## ScAl3N4 (Pm)
PBEsol results
volume: 11.4 Å³ per atom

## PtGeNi2Si4 (P2/m)
PBEsol results
density of states within about 0.2 eV of the Fermi level: 0.357 states/eV per atom

## hexagonal lanthana (P-3m1)
r²SCAN results
calculated smallest direct gap: 4.392 eV
measured: La2O3 (C-form, Ia-3): optical gap 5.6 eV (film, onset of strong absorption, UV absorption edge)

## LiAgCl2 (P4/mmm)
r²SCAN results
remark: doubtful: it includes the strain energy of another functional's geometry
formation energy: -1.13 eV per atom

## TaCuAl (Amm2), at 4 GPa
r²SCAN results
density of states within about 0.4 eV of the Fermi level: 0.514 states/eV per atom

## PdAu6CoIn2 (P3m1)
AM05 results
remark: not the ground state; doubtful
density of states within about 0.2 eV of the Fermi level: 0.749 states/eV per atom

## Sr3ZrSn2O9 (Cmmm), on the lattice of Ba3ZrSn2O9
HSE06@PBE results
calculated band gap: 3.33 eV

## ordered GaSbS1.5Te1.5, free-standing 2D crystal, with the lattice vectors of Sc2Sb2S3Te3
HSEsol results
calculated band gap: 0.80 eV

## Sc2AlGaSiO8 (Cm), -1% biaxial strain in the (010) plane
r2SCAN+D3(BJ) results
calculated band gap: 4.36 eV

## Mg2CdZn3O6 (Cm), -2.25% axial strain in the [001] direction
r2SCAN+D3(BJ) results
mean electronic relative permittivity: 3.876
long-wavelength refractive index (mean over directions): 1.969

## γ-yttrium pyrosilicate, -0.75% (001) biaxial strain
PBEsol results
longest distance from O to its first shell of neighbours: 1.644 Å
strain normal to the (001) plane: 0.784 %

## Y2GeMoS8 (I-4m2), -3% (001) biaxial strain, out-of-plane dimension fixed
GLLB-SC results
calculated band gap: 1.55 eV